Relaxed structures from a DFT study of interstitial Ni at the P core of the 30° Shockley partial in InP (F-43m)

They can include metastable forms and reference structures, such as a clean host or a free molecule. Learned potentials proposed many of the starting structures, and made any amorphous part.

The defect in the dipole's cell (In288NiP288, charge -1, net moment 1 μB), relaxed in r2SCAN:
577
Lattice="22.3452 -20.4671 0.9988 21.172 20.4671 -0.9253 0 0 16.707" pbc="T T T"
P 13.011 9.792 -0.41
In 27.555 7.219 -0.256
P 27.521 9.773 -0.255
In 15.44 10.63 -0.278
In 29.918 10.65 -0.339
P 17.895 6.381 -0.232
P 25.148 6.371 -0.197
In 20.313 7.222 -0.194
P 20.289 9.779 -0.208
In 22.703 10.626 -0.202
P 15.473 13.192 -0.25
P 22.711 13.183 -0.16
In 17.898 14.04 -0.171
In 25.121 14.036 -0.194
In 25.221 3.817 -0.138
P 17.974 16.597 -0.076
P 25.163 16.59 -0.108
In 20.399 17.464 -0.054
In 15.775 0.417 0.043
P 13.411 -0.456 0.094
In 27.999 -2.979 0.232
In 13.486 -3.006 0.293
P 32.981 -3.74 0.366
In 11.166 -6.479 0.501
In 32.955 -6.32 0.48
P 11.143 -3.961 0.509
P 8.743 -7.279 0.626
In 6.399 -3.012 0.724
In 35.422 -2.929 0.849
P 6.607 -0.459 0.865
Ni 8.841 -0.487 0.897
In 4.224 0.442 1.015
P 42.966 -0.444 1.102
In 40.575 0.423 1.169
P 4.432 2.997 1.25
P 35.624 -0.398 1.281
In 6.864 3.852 1.291
P 6.928 6.411 1.412
In 35.931 3.881 1.519
P 35.975 6.431 1.557
In 9.371 7.211 1.605
P 11.874 2.922 1.706
P 33.526 3.123 1.688
In 31.151 7.283 1.702
P 31.135 9.826 1.731
In 11.801 10.676 1.659
In 14.287 3.814 1.837
P 14.245 6.378 1.759
P 28.766 6.382 1.826
In 16.668 7.223 1.846
P 16.658 9.783 1.821
In 26.313 10.615 1.841
P 19.184 2.972 1.947
In 28.829 3.823 1.886
P 21.526 6.372 1.901
In 23.937 7.217 1.891
P 23.904 9.771 1.883
In 19.078 10.63 1.879
P 19.1 13.189 1.92
P 26.304 13.166 1.884
In 21.516 14.044 1.936
P 31.267 -0.455 1.975
P 26.43 2.967 1.954
In 21.595 3.817 1.964
P 21.579 16.602 2.031
In 23.996 17.467 2
P 24.179 -0.442 2.103
In 12.176 0.397 2.148
In 19.342 0.421 2.118
In 26.578 0.414 2.067
P 16.948 -0.43 2.166
P 19.538 -17.485 2.299
In 21.946 -16.623 2.252
P 22.012 -14.063 2.336
In 24.427 -13.209 2.34
In 21.995 -6.392 2.336
P 21.929 -3.838 2.257
In 17.084 -2.983 2.29
In 24.341 -2.992 2.265
In 33.512 0.657 2.33
In 17.204 -13.194 2.397
P 17.206 -10.641 2.424
P 24.449 -10.65 2.37
In 19.612 -9.794 2.374
In 26.869 -9.801 2.414
P 19.585 -7.239 2.353
P 26.859 -7.242 2.381
In 14.748 -6.396 2.442
P 14.691 -3.844 2.388
P 29.236 -3.837 2.353
In 31.657 -2.952 2.391
In 29.282 -6.394 2.456
P 31.733 -10.678 2.555
In 12.378 -9.819 2.557
P 12.358 -7.275 2.596
P 34.169 -7.216 2.597
In 9.942 -3.105 2.605
In 7.535 -6.457 2.731
In 36.604 -6.399 2.826
P 7.541 -3.921 2.796
P 9.999 -0.613 2.791
P 36.665 -3.841 2.919
In 39.113 -3.011 3.017
P 3.008 -0.436 3.084
In 0.613 0.43 3.145
In 7.804 0.547 3.129
P 39.375 -0.462 3.237
In 36.985 0.369 3.35
P 8.096 3.053 3.42
P 37.104 2.953 3.57
In 10.591 3.73 3.741
P 10.587 6.32 3.721
In 34.779 7.264 3.661
In 32.384 3.982 3.804
P 32.349 6.509 3.794
In 13.003 7.215 3.827
P 13.011 9.79 3.768
In 29.93 10.642 3.836
P 17.892 6.374 3.947
In 27.559 7.228 3.917
P 27.527 9.781 3.921
In 15.436 10.636 3.899
P 15.461 13.2 3.927
P 15.535 2.961 3.959
P 30.039 2.964 3.961
In 17.952 3.816 4.02
In 25.219 3.818 4.035
P 25.154 6.374 3.977
In 20.31 7.219 3.984
P 20.289 9.777 3.969
In 22.703 10.628 3.975
P 22.714 13.186 4.017
In 17.887 14.041 4.009
In 25.125 14.043 3.983
In 30.127 0.385 4.103
P 22.817 2.968 4.059
P 17.951 16.598 4.113
P 25.177 16.603 4.073
In 20.373 17.465 4.125
P 27.736 -0.452 4.193
P 20.585 -0.438 4.195
In 22.977 0.416 4.181
P 23.141 -17.477 4.337
In 25.562 -16.613 4.341
In 20.716 -2.99 4.338
P 13.326 -0.439 4.349
In 15.72 0.412 4.252
In 18.322 -16.632 4.396
P 25.635 -14.053 4.431
In 20.801 -13.211 4.428
P 23.211 -7.243 4.431
In 18.377 -6.395 4.444
P 18.316 -3.842 4.368
P 25.566 -3.844 4.373
In 27.986 -2.994 4.415
P 18.394 -14.069 4.472
In 28.058 -13.2 4.495
P 20.817 -10.651 4.46
P 28.093 -10.637 4.514
In 16.002 -9.801 4.522
In 23.23 -9.8 4.454
P 15.977 -7.251 4.51
In 25.629 -6.399 4.458
P 32.994 -3.729 4.54
In 13.484 -2.987 4.479
P 13.605 -10.663 4.615
In 30.524 -9.793 4.624
P 30.537 -7.219 4.564
In 11.152 -6.432 4.702
In 32.957 -6.312 4.655
P 11.111 -3.885 4.736
P 8.746 -7.281 4.805
In 6.421 -3.017 4.907
In 35.461 -2.972 5.019
P 6.575 -0.447 5.104
In 33.597 0.648 5.128
In 4.191 0.444 5.193
P 42.897 -0.441 5.281
In 40.504 0.424 5.366
P 4.425 2.998 5.431
P 35.843 -0.475 5.483
In 6.857 3.87 5.507
P 6.922 6.422 5.6
In 35.957 3.888 5.675
P 35.983 6.434 5.737
In 9.368 7.213 5.78
In 11.799 10.676 5.835
P 11.84 2.875 5.907
P 33.569 3.098 5.861
P 14.231 6.352 5.937
In 31.145 7.285 5.903
P 31.136 9.824 5.916
In 14.272 3.781 6.016
In 28.818 3.825 6.029
P 28.761 6.383 6
In 16.656 7.21 6.021
P 16.651 9.773 5.994
In 26.317 10.617 6.017
P 19.198 2.974 6.12
P 26.422 2.967 6.128
In 21.606 3.821 6.139
P 21.532 6.375 6.076
In 23.943 7.219 6.065
P 23.908 9.774 6.059
In 19.072 10.621 6.054
P 19.095 13.18 6.093
P 26.307 13.17 6.061
In 21.509 14.039 6.109
P 31.473 -0.384 6.179
P 21.565 16.597 6.199
In 23.974 17.47 6.168
P 17.017 -0.444 6.297
P 24.154 -0.445 6.294
In 19.395 0.424 6.274
In 26.543 0.414 6.267
In 21.926 -16.617 6.428
P 21.928 -3.84 6.441
In 24.339 -2.994 6.446
P 19.517 -17.483 6.476
P 22.004 -14.058 6.512
In 24.419 -13.199 6.517
P 24.448 -10.64 6.546
P 19.586 -7.24 6.537
In 21.995 -6.394 6.516
P 14.73 -3.872 6.531
P 29.262 -3.813 6.527
In 17.114 -2.996 6.455
In 12.109 0.366 6.481
In 17.211 -13.193 6.572
P 17.208 -10.64 6.606
In 19.614 -9.794 6.553
In 26.87 -9.791 6.593
P 26.867 -7.231 6.558
In 14.772 -6.422 6.607
In 29.293 -6.376 6.632
In 31.685 -2.907 6.567
P 31.731 -10.678 6.732
In 12.392 -9.862 6.715
P 12.391 -7.327 6.728
P 34.165 -7.216 6.773
In 7.539 -6.455 6.904
In 9.946 -3.123 6.895
In 36.6 -6.404 7.015
P 7.536 -3.909 6.995
P 36.65 -3.847 7.126
In 39.088 -2.996 7.206
P 2.948 -0.433 7.237
In 7.669 0.439 7.249
In 0.571 0.439 7.3
P 39.313 -0.443 7.455
In 36.922 0.45 7.603
P 8.087 2.964 7.585
P 9.932 -0.641 7.707
P 37.101 3.005 7.762
In 34.773 7.256 7.845
In 10.566 3.734 7.925
P 10.575 6.319 7.897
P 13.007 9.786 7.943
In 32.37 3.893 7.953
P 32.36 6.444 7.962
In 12.998 7.211 8.002
In 29.918 10.638 8.013
P 15.558 2.968 8.13
P 30.002 2.995 8.128
P 17.897 6.383 8.121
In 27.555 7.216 8.097
P 20.288 9.779 8.145
P 27.521 9.771 8.098
In 15.436 10.626 8.075
P 15.468 13.188 8.104
In 30.181 0.449 8.21
P 22.819 2.967 8.24
In 17.97 3.829 8.189
In 25.224 3.818 8.215
P 25.149 6.372 8.156
In 20.316 7.223 8.158
In 22.703 10.626 8.151
P 22.704 13.182 8.192
In 17.891 14.037 8.183
In 25.113 14.033 8.158
P 25.135 16.588 8.243
P 27.787 -0.435 8.342
P 17.959 16.594 8.278
In 20.38 17.464 8.303
P 13.521 -0.491 8.442
P 20.565 -0.436 8.394
In 15.858 0.431 8.374
In 22.96 0.415 8.376
P 23.126 -17.472 8.51
In 25.546 -16.604 8.513
P 25.577 -3.834 8.549
In 20.713 -2.988 8.521
In 18.331 -16.62 8.581
P 25.627 -14.046 8.606
In 20.802 -13.205 8.608
P 20.82 -10.646 8.639
In 23.232 -9.795 8.633
P 23.216 -7.238 8.609
In 18.374 -6.396 8.628
In 25.633 -6.389 8.633
P 18.312 -3.842 8.557
In 13.557 -3.044 8.634
In 27.998 -2.979 8.585
P 18.395 -14.06 8.653
In 28.052 -13.198 8.681
P 28.089 -10.636 8.694
In 15.995 -9.806 8.705
P 15.972 -7.252 8.699
P 30.532 -7.221 8.741
P 32.98 -3.739 8.72
P 13.593 -10.662 8.808
In 30.52 -9.794 8.8
In 11.189 -6.577 8.841
In 32.954 -6.319 8.834
P 11.236 -4.063 8.84
P 8.746 -7.29 8.975
In 6.357 -3.011 9.089
In 35.422 -2.928 9.203
P 6.385 -0.448 9.24
In 4.056 0.472 9.364
P 42.928 -0.444 9.467
In 40.545 0.425 9.528
P 35.63 -0.398 9.637
P 4.406 3.008 9.604
In 6.864 3.832 9.665
P 6.921 6.394 9.773
In 35.932 3.878 9.877
P 35.977 6.428 9.922
P 9.979 -0.648 9.959
P 33.527 3.121 10.044
In 9.362 7.209 9.959
In 11.799 10.673 10.012
P 11.895 2.92 10.054
P 14.247 6.38 10.109
In 31.152 7.278 10.055
P 31.138 9.821 10.083
In 14.306 3.82 10.186
In 28.83 3.822 10.241
P 28.767 6.381 10.18
In 16.671 7.224 10.199
In 23.941 7.222 10.245
P 16.657 9.783 10.174
P 23.91 9.777 10.236
In 19.078 10.629 10.233
In 26.32 10.625 10.193
P 26.314 13.179 10.231
P 31.27 -0.454 10.33
P 19.191 2.974 10.299
P 26.431 2.968 10.309
In 21.601 3.821 10.316
P 21.53 6.376 10.253
P 19.095 13.187 10.273
In 21.511 14.041 10.29
In 12.255 0.401 10.442
In 26.581 0.414 10.425
P 21.564 16.598 10.383
In 23.975 17.465 10.354
P 16.969 -0.433 10.516
P 24.182 -0.441 10.467
In 19.361 0.424 10.476
In 21.927 -16.614 10.609
P 21.933 -3.838 10.619
In 17.111 -2.987 10.644
In 24.344 -2.991 10.623
P 19.523 -17.483 10.655
P 22.002 -14.057 10.691
In 24.416 -13.201 10.698
P 24.444 -10.643 10.725
In 19.614 -9.795 10.732
P 19.589 -7.24 10.716
P 26.856 -7.234 10.736
In 21.998 -6.392 10.694
P 14.724 -3.861 10.745
P 29.236 -3.835 10.707
In 31.657 -2.951 10.745
In 33.516 0.655 10.687
In 17.205 -13.196 10.755
P 17.207 -10.643 10.786
In 26.862 -9.789 10.769
In 14.763 -6.414 10.794
In 29.281 -6.391 10.81
In 9.978 -3.114 10.82
P 31.729 -10.681 10.907
In 12.387 -9.84 10.917
P 34.167 -7.218 10.95
P 12.375 -7.297 10.954
In 7.545 -6.438 11.072
P 7.568 -3.888 11.127
In 36.602 -6.401 11.18
In 7.834 0.422 11.15
P 36.662 -3.842 11.275
In 39.11 -3.012 11.377
P 2.939 -0.441 11.451
In 0.563 0.437 11.515
P 39.375 -0.464 11.607
In 36.985 0.368 11.714
P 8.144 2.929 11.73
P 37.103 2.951 11.93
In 34.778 7.271 12.024
In 10.605 3.734 12.086
P 10.587 6.32 12.066
P 13.011 9.79 12.12
In 32.385 3.984 12.159
P 32.35 6.511 12.15
In 13.006 7.215 12.18
In 29.932 10.649 12.183
P 15.538 2.972 12.311
P 30.041 2.966 12.317
P 17.894 6.376 12.3
P 25.154 6.376 12.331
In 20.313 7.221 12.337
In 27.56 7.232 12.27
P 20.292 9.779 12.321
P 27.529 9.786 12.273
In 15.437 10.637 12.252
In 22.707 10.63 12.328
P 15.462 13.2 12.281
In 25.132 14.046 12.334
P 22.816 2.969 12.414
In 17.959 3.818 12.372
In 25.219 3.819 12.389
P 22.72 13.189 12.367
In 17.889 14.041 12.365
P 25.187 16.606 12.41
P 27.739 -0.451 12.55
In 22.97 0.417 12.542
In 30.129 0.387 12.458
P 17.954 16.598 12.47
In 20.377 17.465 12.486
P 13.282 -0.446 12.633
P 20.576 -0.437 12.564
In 15.694 0.423 12.563
P 23.126 -17.472 12.69
In 25.547 -16.606 12.696
P 18.314 -3.839 12.737
P 25.567 -3.841 12.731
In 20.715 -2.989 12.699
In 18.319 -16.631 12.756
P 18.393 -14.069 12.832
P 25.628 -14.048 12.786
In 20.799 -13.21 12.789
In 28.05 -13.191 12.843
P 20.817 -10.65 12.819
In 23.229 -9.799 12.813
P 23.212 -7.242 12.79
In 18.376 -6.392 12.804
In 25.628 -6.395 12.815
In 13.481 -3 12.807
In 27.987 -2.993 12.771
P 28.091 -10.631 12.863
In 16.002 -9.797 12.883
P 15.975 -7.246 12.878
P 30.536 -7.219 12.917
P 32.994 -3.73 12.894
P 13.603 -10.653 12.988
In 30.523 -9.792 12.977
In 11.135 -6.389 13.011
In 32.957 -6.313 13.009
P 11.083 -3.821 13.001
P 8.745 -7.271 13.146
In 6.432 -3.01 13.258
P 6.653 -0.442 13.287
In 35.461 -2.973 13.375
In 4.248 0.434 13.478
In 33.598 0.65 13.485
P 42.905 -0.443 13.669
In 40.512 0.423 13.738
P 35.841 -0.476 13.843
P 4.443 2.989 13.761
In 6.878 3.853 13.794
P 6.931 6.411 13.923
In 35.957 3.89 14.033
P 35.983 6.438 14.096
In 9.373 7.211 14.131
P 11.867 2.92 14.243
P 33.569 3.1 14.216
In 11.801 10.676 14.188
P 14.242 6.373 14.29
In 31.145 7.298 14.256
P 16.658 9.782 14.347
P 31.133 9.839 14.268
In 14.287 3.807 14.375
In 28.818 3.83 14.382
P 21.529 6.372 14.43
P 28.762 6.389 14.353
In 16.666 7.221 14.375
In 23.941 7.217 14.419
P 23.907 9.772 14.413
In 19.08 10.628 14.408
In 26.316 10.618 14.371
P 19.105 13.187 14.446
P 26.307 13.169 14.413
P 31.474 -0.384 14.534
P 19.188 2.973 14.477
P 26.422 2.969 14.482
In 21.599 3.817 14.495
In 21.522 14.045 14.463
In 24.01 17.473 14.521
P 16.946 -0.432 14.648
In 19.343 0.42 14.626
In 26.542 0.416 14.622
P 21.592 16.604 14.551
P 24.152 -0.445 14.651
In 12.078 0.4 14.741
P 19.519 -17.484 14.833
In 21.929 -16.62 14.79
P 21.926 -3.839 14.8
In 17.082 -2.985 14.809
In 24.337 -2.993 14.804
P 22.006 -14.061 14.87
In 17.211 -13.19 14.931
In 24.42 -13.202 14.877
P 24.45 -10.643 14.902
In 19.613 -9.792 14.911
In 26.87 -9.79 14.947
P 19.584 -7.237 14.896
P 26.869 -7.23 14.912
In 21.993 -6.393 14.873
P 14.688 -3.844 14.898
P 29.263 -3.814 14.881
In 31.686 -2.907 14.921
P 17.207 -10.637 14.966
In 14.749 -6.397 14.961
In 29.294 -6.376 14.986
P 31.733 -10.68 15.082
In 12.375 -9.806 15.069
P 12.351 -7.258 15.077
P 34.166 -7.217 15.126
In 9.926 -3.044 15.178
In 7.54 -6.457 15.255
P 7.546 -3.922 15.327
In 36.601 -6.404 15.37
In 7.726 0.528 15.388
P 36.653 -3.847 15.481
In 39.093 -2.997 15.563
P 3.063 -0.431 15.585
P 9.962 -0.587 15.683
In 0.657 0.426 15.658
P 39.315 -0.446 15.819
P 8.087 3.018 15.901
In 36.925 0.45 15.961
P 37.106 3.004 16.116
P 10.582 6.324 16.248
In 34.766 7.276 16.194
In 10.574 3.734 16.271
In 32.369 3.9 16.306
P 32.357 6.452 16.315
In 13.001 7.216 16.358
P 15.546 2.966 16.49
P 30.002 2.998 16.481
In 17.957 3.824 16.548
In 30.181 0.451 16.562
P 22.814 2.966 16.594
P 20.541 -0.435 16.738
P 27.787 -0.435 16.693
In 22.942 0.413 16.725
P 23.151 -17.479 16.859
In 18.336 -16.621 16.938
In 25.574 -16.622 16.859
P 18.291 -3.833 16.907
P 25.579 -3.836 16.903
In 20.696 -2.987 16.873
P 18.398 -14.061 17.008
P 25.64 -14.061 16.956
In 20.805 -13.207 16.965
In 28.064 -13.208 17.016
P 20.823 -10.648 16.993
P 28.094 -10.644 17.04
In 23.235 -9.797 16.988
P 15.955 -7.237 17.05
P 23.218 -7.24 16.963
In 18.36 -6.388 16.979
In 25.635 -6.392 16.988
In 15.987 -9.792 17.057
P 30.534 -7.224 17.094
P 13.581 -10.637 17.151
In 30.523 -9.797 17.152
